Calculated properties

HSE06 on r²SCAN geometries gives an O atom (bonded to 3 In and 1 Zn at 2.12 to 2.48 Å) in amorphous In-Ga-Zn oxide (In:Ga:Zn = 5:1:3) (defect-free, quenched sample 6) (remark: such values missed their lab check; a learned potential made the glass) a quadrupole coupling C_Q of ¹⁷O of 3.16 MHz.
RPBE//rev-vdW-DF2 gives AlCl3 adsorbed on an aluminum-terminated RuAl(100) slab precovered with 13.0 fluorine atoms per nm² (supercell area of 1.07 nm²) (remark: the same calculation in rev-vdW-DF2 missed its lab check on clean surfaces; the surface itself rearranges; the layer rearranges into a higher form than its reference, and a lower one may exist) an adsorption energy (negative if bound) of -0.23 eV.
r²SCAN ΔSCF on r²SCAN+rVV10 geometries predicts that an O atom (in O2; bonded to O, and to As of the surface) of reacted O3 (split into O2 (on As and Ga) and O (on As and Ga)) on bare In0.5Ga0.5As(110) (coverage 0.69 per nm²) (remark: its lab check passed, but had no case like this; the alloy is an ordered stand-in; other products may be lower; less sure, as electrons probably drifted into a level that the hole pulls down) has a core-level O 1s binding energy (from the vacuum level of the adsorbate-free surface, calibrated to one measured line) of 536.55 eV.
r2SCAN predicts that a molybdenum-for-gallium substitution (Mo_Ga) in ZB gallium monoarsenide (N↑ − N↓ equivalent to 2 μB at q = +1 and 1 μB at q = 0) (remark: the spin is unsure; such energies were too low in their lab check) has a vertical emission energy if radiative (electron capture at charge +1) of 0.20 eV, a vertical photoionization energy (electron release from charge 0) of 0.34 eV, a vertical emission energy if radiative (hole capture at charge 0) of 0.62 eV and a vertical photoionization energy (hole release from charge +1) of 0.75 eV.